DFT results

When orthorhombic OSiTi3 in No. 63 is calculated with HISS, the DOS within ~0.2 eV of E_F is 0.227 states/eV per atom.
When InYPo2 in R-3m is calculated with PBEsol, the DOS within ~0.2 eV of E_F is 0.130 states/eV per atom, the G_H is 20.27 GPa, the VRH Young's modulus is 50.50 GPa, the elastic stiffness c11 is 55.65 GPa, the elastic stiffness c12 is 14.96 GPa and the elastic stiffness c13 is 25.03 GPa.
We ran PBEsol on rhombohedral C6Ge7Sn3 in No. 160 and found that its volume per atom is 15.9 Å³ per atom.
When triclinic C34H20F4O2 in No. 2 (at 6 GPa) is calculated with HISS (remark: doubtful), the average electron effective mass is 2.12 m₀.